Simulation summary

Q: What does r²SCAN give for rhombohedral Fe9 Mg2 Zr1 [R-3m]?
A: The mean Bader charge (Mg) is 1.56 e, the mean Bader charge (Zr) is 1.59 e and the mean Bader charge (Fe) is -0.52 e.

Q: What does r²SCAN+rVV10 shifted to the HSE06 gap give for AgPb(BF4)F2 [P1]?
A: The refractive index at 589 nm (nearly perpendicular to the ab plane) is 1.59, the refractive index at 589 nm (at 5° from a) is 1.61 and the refractive index at 589 nm (at 9° from b) is 1.62.